We ran transition-state theory on r2SCAN+rVV10 on the reaction O-H* + Ru(EtCp)2 → O-Ru(EtCp)* + EtCpH (Ru(EtCp)2 = bis(ethylcyclopentadienyl)ruthenium) at a full inhibitor layer of pyridine (bound by pyridine + H* → C5H6N*; 1.4 per nm²), less one molecule per cell, on a-TiO2 (4.1 OH/nm²) (surface cell area 1.46 nm², p = 10 Pa) (remark: not checked against measurements; one patch of a glass that a learned potential made; with estimated vibrations) and found that its log10 k in s⁻¹ for the product desorption step at 250 °C is 10.0 and its log10 γ (γ = reaction probability per collision) at 250 °C is -13.3. When the band of the O-H stretch of hydrogen-bonded OH bonded to two Al and Hf (2 modes per cell) at the reacting site before the step O-H* + O-HfCl3* → (O)2HfCl2* + HCl (earlier: HfCl4 binds at O-H and loses Cl as HCl) on α-Al2O3(0001) (hydroxylated, bridging OH: 15.3 nm⁻²) (cell area 1.4 nm²) is calculated with rev-vdW-DF2, the avg. bond length (stretching bonds) is 1.000 Å. When Ta in place of one Pd atom 3.9 Å below the Pd(100) surface is calculated with r2SCAN+rVV10 on rescaled rev-vdW-DF2 geometries (remark: the same calculation in rev-vdW-DF2 missed its lab check on pure metals), the E_sub (Ta replacing Pd, solid Ta and Pd as references) is -3.23 eV. When the reaction O-SiMe3* + Sn(NMe2)4 → O-Sn(NMe2)3* + SiMe3(NMe2) (inhibitor's displacement; following O-H* + SiMe3(NMe2) → O-SiMe3* + HNMe2; the grafted Si is bonded to one O of the surface) on α-cristobalite SiO2(101) with 4.9 single silanols per nm² (1.63 nm² cell) is calculated with rev-vdW-DF2//r2SCAN+rVV10 (remark: not checked against measurements; includes a rearrangement after desorption), the E_des (product) is -0.32 eV. When a Zn atom (bonded to 4 O; to 3 O without the defect; 2.22 Å from the defect) at an O vacancy (charge +2; the missing O was bonded to 1 In and 2 Zn; nearest metals Zn at 2.2 Å, Zn at 2.3 Å, In at 2.4 Å, Zn at 3.1 Å and In at 3.1 Å) in amorphous mixed oxide of indium, gallium and zinc in the atomic proportions 2:1:3 is calculated with DFT-r2SCAN (remark: such values missed their lab check; a learned potential made the glass; the sign means little, as η is near 1), the electric quadrupole interaction constant C_Q(⁶⁷Zn) is 26.6 MHz and the EFG tensor asymmetry is 0.98. We ran CCSD(T)//ωB97X-D3(BJ) on the gas-phase dissociative ionization e⁻ + CF2BrCF2Br → CF2Br⁺ + CF2Br + 2 e⁻ (parent molecule: 1,2-dibromotetrafluoroethane) and found that its thermochemical threshold at 0 K is 12.16 eV. We ran transition-state theory on r2SCAN+rVV10 on the reaction Ru(EtCp)2 → C14H17Ru* + H* (by C-H scission; Ru(EtCp)2 = bis(ethylcyclopentadienyl)ruthenium) at a full inhibitor layer of CF3COOH (bound by CF3COOH → C2O2F3* + ½ H2; 6.3 per nm²), less one molecule per cell, on clean (0001) facet of Ru (surface cell area 1.57 nm², p = 10 Pa) (remark: not checked against measurements; assumes that the H is carried off; the inhibitors move aside, over an unknown barrier; with estimated vibrations) and found that its log10 of the net turnover frequency in s⁻¹ at 150 °C, neglecting competing reactions is -10.0, its log10 of the net turnover frequency in s⁻¹ at 250 °C, neglecting competing reactions is -8.4 and its log10 of the net turnover frequency in s⁻¹ at 350 °C, neglecting competing reactions is -7.3. We ran harmonic transition-state theory on r2SCAN+rVV10//rev-vdW-DF2 on the Langmuir–Hinshelwood step H2O* + F* → HF* + OH* on the (110) surface of Mo precovered with 10.7 F per nm² (surface cell area 1.12 nm²) (remark: the same calculation in rev-vdW-DF2 missed its lab check on clean surfaces' barriers; an adsorbed state may be short-lived; the layer has a lower arrangement that the search missed; the layer rearranges into a higher form than its reference, and a lower one may exist) and found that its common logarithm of the rate constant of the back reaction in s⁻¹ per site, at 300 °C and unit coverages is 8.9. When Cl_O in amorphous In-Ga oxide (In:Ga = 1:1) (O site originally coordinated by two Ga (1.84, 1.84 Å) and one In (2.18 Å), Fermi level at the CBM, referenced to ½Cl2 and ½O2) is calculated with DD-PBE0 (remark: a learned potential made the glass; not checked against measurements; one site in one model), the E^f (q = +1) is 2.58 eV. When wurtzite AlN co-doped with Ca (4.17% of cation sites) and Sn (4.17% of cation sites) (unstressed single-domain crystal, disorder represented by a single Al44Ca2Sn2N48 quasirandom cell) is calculated with DFT-HSE06 (remark: the same calculation in r2SCAN+rVV10 missed its lab check), the d33 piezoelectric coefficient is 6.2 pm/V, the d31 piezoelectric coefficient is -2.5 pm/V, the d15 piezoelectric coefficient is -3.2 pm/V and the effective d33,f of a film clamped by its substrate, along c is 4.52 pm/V. We ran r2SCAN+rVV10 on a free-standing (-111) film of 5 cation layers cut from monoclinic (P21/c) HfO2 (with 1 × (O replaced by 2 Cl) on each face per 44 Å² cell) (remark: not checked against measurements) and found that its surface stress component parallel to the 6.69 Å lattice vector (positive = tensile) is 0.92 N/m, its transverse surface stress (90° to the 6.69 Å cell axis, tensile > 0) is 1.72 N/m and its magnitude of the shear component of the surface stress along the 6.69 Å axis is 0.02 N/m. We ran ωB97M-V without VV10//ωB97X-D3(BJ) on gaseous SiMe2(OiPr) (name: isopropoxodimethylsilicon) (remark: not checked against measurements) and found that its orientationally averaged static electronic polarizability is 15.0 Å^3. When HfCl4 on a β-Si3N4(10-10) substrate with NH2 and NH areal densities of 4.5 and 4.5 nm⁻², respectively (undissociated, 0.76 molecules/nm²) is calculated with RPA@PBEsol//r2SCAN+rVV10 (remark: not checked against measurements), the ΔE_ads (negative means binding) is -1.99 eV. We ran r2SCAN+rVV10 on the reaction MoCl5 → MoCl5* (between the inhibitors) at a full inhibitor layer of aniline (bound by aniline → C6H6N* + ½ H2; 4.5 per nm²) on clean TiN(100) (1.78 nm² supercell) (remark: not checked against measurements; the top may be a constrained point on the way into the layer) and found that its transition-state energy relative to the separated reactants is -0.02 eV. When gaseous Cu2(C10H19N2)2 (C10H19N2 has SMILES CC(C)(C)N=C1CCC(C)(C)[N-]1) (from the crystal with space group P21/c, 2 formula units per primitive cell) is calculated with rev-vdW-DF2, the net dipole moment is 0.00 D, the lowest vibrational frequency in the harmonic approximation is 11 1/cm, the average Cu–N bond length is 1.874 Å and the mean bridged Cu-Cu distance is 2.461 Å. We ran scalar-relativistic r2SCAN on a pair of neutral Kr atoms in vacuum (lowest state identified, spin-unrestricted SCF) and found that its excess of α over β electrons at an interatomic distance of 0.8 Å is 2, its excess of α over β electrons at an interatomic distance of 0.9 Å is 2, its excess of α over β electrons at an interatomic distance of 1 Å is 2, its excess of α over β electrons at an interatomic distance of 1.1 Å is 2, its excess of α over β electrons at an interatomic distance of 1.2 Å is 2 and its excess of α over β electrons at an interatomic distance of 1.3 Å is 0.00. When MgCp2 adsorbed on Ge(100)-(2×1), with one H on each dimer atom (undissociated, 0.78 molecules/nm²) is calculated with RPBE-D3//r2SCAN+rVV10 (remark: not checked against measurements), the ΔE_ads (negative means binding) is -0.49 eV. When a Zn atom (bonded to 4 O; 3.72 Å from the defect) at interstitial H (charge +1; as a hydroxyl; nearest metals Zn at 2.6 Å, In at 2.6 Å, In at 2.8 Å, Zn at 2.8 Å and Ga at 3.0 Å) in amorphous mixed oxide of indium, gallium and zinc in the atomic proportions 1:1:2 is calculated with LAK on r2SCAN geometries (remark: such values missed their lab check; a learned potential made the glass), the electric quadrupole interaction constant C_Q(⁶⁷Zn) is 29.1 MHz. We ran ωB97X-D3(BJ) on gaseous MoOBr2⁻ (doublet, anion of: dibromooxomolybdenum) and found that its harmonic vibrational frequency of mode 1 of 6 (ascending order) is 63 1/cm, its harmonic vibrational frequency of mode 2 of 6 (ascending order) is 122 1/cm, its harmonic vibrational frequency of mode 3 of 6 (ascending order) is 169 1/cm, its harmonic vibrational frequency of mode 4 of 6 (ascending order) is 219 1/cm, its harmonic vibrational frequency of mode 5 of 6 (ascending order) is 302 1/cm and its harmonic vibrational frequency of mode 6 of 6 (ascending order) is 1068 1/cm. When the initial uptake of dichlorobis(cyclopentadienyl)hafnium after the inhibitor acetylacetone (enol) (100 Pa; a full layer wherever it stays) on bare Cu(111) versus amorphous HfO2 with 6.7 OH per nm² (precursor at 10 Pa) is calculated with transition-state theory on optB88-vdW//r2SCAN+rVV10 (no better than guessing on published processes) (remark: r2SCAN+rVV10 missed its lab check on sticking probabilities; first steps on ideal surfaces, not a film's selectivity; one patch of a glass that a learned potential made; the limits are for a further step that takes 1 s or no time; this approach missed its lab check on selectivity; uptake on Cu(111) may be too low; uptake on HfO2 is rough), the lower bound on the base-10 logarithm of the uptake rate on Cu(111) relative to HfO2 at 150 °C is 10.7, the lower bound on the base-10 logarithm of the uptake rate on Cu(111) relative to HfO2 at 250 °C is 6.4, the lower bound on the base-10 logarithm of the uptake rate on Cu(111) relative to HfO2 at 350 °C is 5.0, the upper bound of log_10(r_Cu(111)/r_HfO2), r = uptake rate, at 150 °C is 18.0, the upper bound of log_10(r_Cu(111)/r_HfO2), r = uptake rate, at 250 °C is 14.5 and the upper bound of log_10(r_Cu(111)/r_HfO2), r = uptake rate, at 350 °C is 13.4. We ran r2SCAN + T-matrix and Boltzmann transport on interstitial Al in zinc-blende GeSi (F-43m) (ordered model, charge +1, no free-carrier scattering, 1e20 defects/cm³) (remark: this method missed its lab check on dopants that give free carriers; the real, disordered material conducts heat much less well) and found that its relative lowering of the 300 K lattice thermal conductivity is 45 % and its 300 K thermal resistivity rise due to defects is 6.4 m K/kW. We ran r2SCAN+rVV10//PBE0-D3(BJ) on the gas-phase reaction Zr(CH3)2Cp2 → Zr(CH3)2Cp + Cp (remark: not checked against measurements) and found that its ΔH_rxn at 298 K is 414.3 kJ/mol. We ran optB88-vdW//r2SCAN+rVV10 on HfCl4 adsorbed on amorphous MoO3 slab with a surface OH density of 4.1 per nm², modeling the native oxide on molybdenum (1.46 nm² supercell) (remark: not checked against measurements; one patch of a glass that a learned potential made) and found that its molecular ΔE_ads (negative for binding) is -1.10 eV. When an O atom (of a hydroxyl; neighbours Ga at 1.84 Å (which has 4 O), In at 2.12 Å (5 O); H at 1.042 Å; 1.04 Å from the defect) at interstitial H (charge +1; as a hydroxyl; nearest metals Ga at 2.3 Å, In at 2.7 Å, In at 2.8 Å, Ga at 2.8 Å and In at 3.0 Å) in glassy InGaZnO4 is calculated with DFT-r2SCAN (remark: not checked against measurements; a learned potential made the glass; without the cell's charged background, about 0.2 eV higher per unit of positive charge; with the core hole its sign may differ), the initial-state contribution to the O 1s binding energy shift from the average over O atoms in the defect-free film is 0.70 eV and the ΔE_B(O 1s, initial state) with respect to the same site in the defect-free cell is 1.19 eV. When O3* → O2* + O* on Rh(111) precovered with 6.0 O/nm² (surface cell area 1.01 nm²) is calculated with optB88-vdW//rev-vdW-DF2 (remark: the same calculation in rev-vdW-DF2 missed its lab check on clean surfaces' barriers), the activation energy of the reverse reaction from the separately adsorbed products is 2.07 eV and the transition-state energy referenced to the vapour-phase reactant is -2.30 eV. When the bimolecular gas-phase exchange Ga(CH3)3 + Al(CH3)2Cl → Ga(CH3)2Cl + Al(CH3)3 is calculated with collision-limit rate theory on r2SCAN-D4//ωB97X-D3(BJ) (remark: not checked against measurements; no saddle was found, and the real rate may be far lower), the decadic logarithm of an upper limit on the reaction rate constant in cm³ per molecule per second at 100 °C in the high-pressure limit is -12.6, the decadic logarithm of an upper limit on the reaction rate constant in cm³ per molecule per second at 200 °C in the high-pressure limit is -11.9, the decadic logarithm of an upper limit on the reaction rate constant in cm³ per molecule per second at 300 °C in the high-pressure limit is -11.5 and the decadic logarithm of an upper limit on the reaction rate constant in cm³ per molecule per second at 400 °C in the high-pressure limit is -11.1. When La,Ce-codoped polar orthorhombic (Pca2_1) HfO2 with La on 12.5% and Ce on 6.25% of the cation sites and compensating vacancies on 3.12% of the O sites (zero pressure, one Hf26La4Ce2O62 SQS) is calculated with r2SCAN+rVV10 (remark: the polar phase is strongly distorted), the ECN of La is 7.1, the average first-shell bond length of La is 2.421 Å, the ECN of Hf is 6.5, the average first-shell bond length of Hf is 2.130 Å, the ECN of Ce is 7.4 and the average first-shell bond length of Ce is 2.321 Å. We ran transition-state theory with Eckart tunneling on PBE0-D3(BJ)//ωB97X-D3(BJ) on the gas-phase reaction Si(CH3)2(N(CH3)2)2 + HOSiH2OSiH2OH → Si(CH3)2(N(CH3)2)(OSiH2OSiH2OH) + HN(CH3)2 (path: proton relay through the neighboring OH; second reactant: a molecular model of a pair of neighbouring silanols; surface modeled: silica) (remark: not checked against measurements; the direct proton transfer may be lower; a far lower saddle may exist) and found that its log10 of the high-pressure-limit rate constant (cm³ molecule⁻¹ s⁻¹) at 100 °C is -28.3, its log10 of the high-pressure-limit rate constant (cm³ molecule⁻¹ s⁻¹) at 200 °C is -26.4, its log10 of the high-pressure-limit rate constant (cm³ molecule⁻¹ s⁻¹) at 300 °C is -25.1 and its log10 of the high-pressure-limit rate constant (cm³ molecule⁻¹ s⁻¹) at 400 °C is -24.2. When Cu replacing Si in 4H-carborundum (4H polytype, charge 0, spin 3/2, on the hexagonal site of Si, about C3v symmetry, nucleus: Si with 4 C at 1.86 to 1.89 Å, 3.09 Å from the atom with the most spin, mean of 6 alike) is calculated with DFT-HSE06, the spin density integrated over the atom's Voronoi cell is 0.011 electrons, the s contribution to the site's PAW-sphere spin magnetisation is -0.002 electrons, the l = 1 component of the spin population in the atom's PAW sphere is -0.002 electrons and the integrated d spin density inside the atomic PAW sphere is 0.009 electrons. When a freestanding 0.37-nm-thick (101)-oriented thin film of dimolybdenum nitride (I4_1/amd, No. 141) (6 atomic layers thick, Mo outermost and Mo/N second on each side, 0.94 Å apart before relaxation, current in the [1-1-1] direction at 300 K) is calculated with RPBE on rescaled r2SCAN geometries (remark: not checked against measurements), the ballistic electrical conductance per unit transverse length is 4.62 G₀/nm, the Sharvin conductance per unit cross section G_Sh/A is 0.949 ×10¹⁵ S/m², the (G_bal/A)/(G_bal/A)_bulk is 1.06, the electrical conductivity normalized to the bulk value for the same constant relaxation time is 0.934 and the relative contribution of the majority spin channel to the total ballistic conductance is 51 %. When a neutral Ir atom interacting with a neutral Pt atom in vacuum (head-on approach along the lowest potential curve found, at the stated c.m. energy) is calculated with scalar-relativistic PBE0 (remark: not checked against measurements), the apsis of the collision at 1000 eV is 0.779 Å and the apsis of the collision at 3000 eV is 0.589 Å. When the reaction Si-H + HF → Si-F + H2 of one molecule with one Si-H bond in amorphous Si52N56H16 (a model of Si-rich SiN:H at 13 at.% H concentration) (at one 1.48 Å bond picked as typical, with the attacked Si bonded to 1 H, 2 N and 1 Si, and the leaving H to 1 Si) is calculated with transition-state theory on r2SCAN+rVV10 (remark: not checked against measurements; the glass is a bond-switching model; may be several orders of magnitude too high; no tunnelling or back reaction), the log₁₀ k (k in s⁻¹, from the reactant complex, 25 °C) is -21.3 and the log10 per-bond rate (s⁻¹, equilibrated with 1 bar of gas, 25 °C) is -21.3.